Computed values

| formula | space group | system | theory | remark | result |
|---|---|---|---|---|---|
| amorphous In-Ga-Zn oxide (In:Ga:Zn = 1:2:1) | - | O atom (bonded to 1 In, 2 Ga and 1 Zn; to 1 In and 2 Ga without the defect; 3.97 Å from the defect) at an O vacancy holding two H (charge +2; as one H on metal and a hydroxyl; the missing O was bonded to 2 Ga and 1 Zn; nearest metals Ga at 1.7 Å, Zn at 2.1 Å, Ga at 2.9 Å, Ga at 3.1 Å and Zn at 3.3 Å) | HSE06 on r²SCAN geometries | such values missed their lab check; a learned potential made the glass; includes a lasting rearrangement of the glass | quadrupole coupling C_Q of ¹⁷O -4.01 MHz |
| magnesia | Fm-3m, #225 | Pd at the Mg position, charge -1, spin 1/2, about D4h symmetry | r²SCAN on HSE06 geometries | - | net spin on all the Mg atoms 0.00 electrons; net spin on all the O atoms 0.25 electrons; net spin on all the Pd atoms 0.75 electrons |
| GaEt3 adsorbed on aminated monoclinic HfO2(001), with 3.8 bridging NH2 and 3.8 bridging OH per nm² | - | coverage 0.95 per nm², intact | HSE06-D3//r²SCAN+rVV10 | not checked against measurements; the surface is metastable, as it has a lower form | adsorption energy (negative if bound) -1.39 eV |
| short-circuited RuO2(100)/Hf0.5Zr0.5O2(001)/RuO2(100) capacitor with a polar Pca2_1 film and O-terminated electrodes | - | 8 cation planes thick, ordered alloy, rutile RuO2 strained to fit the film, abrupt single-domain model, polarization counted from cubic fluorite, with 1 O added for each outermost cation at its top interface, polarized toward the top interface | HSE06 band edges on the r²SCAN+rVV10 line-up | this method missed its lab check; carriers spilled into the film in r2SCAN+rVV10, so barriers and fields reflect a pinned band edge, not the interface | electron barrier (interface that the polarization points away from) 4.08 eV; electron barrier (interface that the polarization points toward) 5.58 eV; hole barrier (interface that the polarization points away from) 1.75 eV; hole barrier (interface that the polarization points toward) 0.25 eV |
| interstitial H near the interface of SiO2 on GaN(1-100) | - | 3.3 Å into the amorphous SiO2 from interface 1, bonded to 1 O at charge +1, bonded to 1 Si at charge -1 | HISS | one site in one model; its depth differs with its charge; the same calculation in HSE06 missed its lab check | transition level above valence band of GaN (+1/-1) 3.65 eV |
| 4H-silicon carbide | - | Er at the Si position, 4H polytype, quasi-cubic (k) Si site, charge +1, 2 unpaired electrons, no free-carrier scattering, 1e20 defects/cm³ | PBEsol (partly with r²SCAN force constants) + T-matrix and Boltzmann transport | the same calculation in r2SCAN missed its lab check on dopants that give free carriers; the defect's scattering is probably a little low; leaves out scattering by the defect's spin or reorientation; rough, as its electronic state depends on the k-points; sensitive to a small gap between the defect's levels | mean phonon-defect scattering rate from the force-constant change alone (2 THz) 1.2 ns⁻¹; mean phonon-defect scattering rate from the force-constant change alone (3 THz) 9.1 ns⁻¹; mean phonon-defect scattering rate from the force-constant change alone (4 THz) 78 ns⁻¹; mean phonon-defect scattering rate from the force-constant change alone (6 THz) 180 ns⁻¹; mean phonon-defect scattering rate from the force-constant change alone (8 THz) 110 ns⁻¹; mean phonon-defect scattering rate from the force-constant change alone (12 THz) 80 ns⁻¹ |
| gaseous SeMe(iPr) | - | name: isopropyl(methyl)selenium | binary-encounter-Bethe (BEB) theory on G0W0 levels//ωB97X-D3(BJ) | this method missed its lab check | peak total electron-impact ionization cross section 17.0 Å² |
| bare Ti(0001) | - | C atom (in C5HF4O2; bonded to 2 F and C; one of 2 alike) of reacted hexafluoroacetylacetone (enol) (split into C5HF4O2 (on Ti), 2 × F (on Ti) and H (on Ti)), coverage 0.84 per nm² | RPBE ΔSCF on r²SCAN+rVV10 geometries | its lab check passed, but had no case like this; other products may be lower | core-level C 1s binding energy (from the Fermi level, calibrated to one measured line) 288.20 eV |